Computed values

transition-state theory on rev-vdW-DF2//r²SCAN+rVV10 (no better than guessing on published processes) predicts that the initial uptake of SnCl4 with no inhibitor on clean Si(100)-p(2×2) with buckled dimers vs. amorphous HfO₂ with 6.7 OH/nm² (precursor at 10 Pa) (remark: this method missed its lab check on sticking probabilities; first steps on ideal surfaces, not a film's selectivity; one patch of a glass that a learned potential made; the limits are for a further step that takes 1 s or no time; this approach missed its lab check on selectivity; uptake on HfO2 may be too high; uptake on bare Si may be too high) has a lower limit of log10 of the uptake rate on bare Si over that on HfO2 (400 °C) of 0.2, a lower limit of log10 of the uptake rate on bare Si over that on HfO2 (550 °C) of 0.9, a upper limit of log10 of the uptake rate on bare Si over that on HfO2 (400 °C) of 1.6 and a upper limit of log10 of the uptake rate on bare Si over that on HfO2 (550 °C) of 2.0.